Calculated properties

crystal, space group, functional, density-of-states mass of conduction electrons [mₑ], electron effective density of states (Nc) at 300 K [per cm³], energy of the next conduction band above the lowest one [eV], valence-band hole effective mass [mₑ], hole DOS effective mass [mₑ], Nv at 300 K [per cm³]
Ag2AlBO4, #82, r2SCAN, 0.40, 6.4e+18, 4.89, 5.6, 20, 2.3e+21